Calculated properties

When ordered Zn0.75Hg0.25S (P63mc, hexagonal) is calculated with r2SCAN, the directionally averaged hole effective mass (harmonic mean) is 0.413 m_0 and the formation energy referenced to the P63mc phases of ZnS and HgS is 11.63 meV atom⁻¹. When ZrTiNi2InSb (Fdd2, orthorhombic) is calculated with r2SCAN, the directionally averaged hole effective mass (harmonic mean) is 0.850 m_0 and the formation energy referenced to the I-42d phases of Ti2Ni2InSb and Zr2Ni2InSb is 15.95 meV atom⁻¹. When CdSr2Ca2O5 (Cm, monoclinic) is calculated with r2SCAN (remark: doubtful), the directionally averaged hole effective mass (harmonic mean) is 1.296 m_0. We ran PBEsol on Rb6TaNbSe6Te2 (Cm, monoclinic) and found that its directionally averaged hole effective mass (harmonic mean) is 1.142 m_0 and its formation energy referenced to the Cmc21 phases of Rb3NbSe3Te and Rb3TaSe3Te is 0.004 meV atom⁻¹.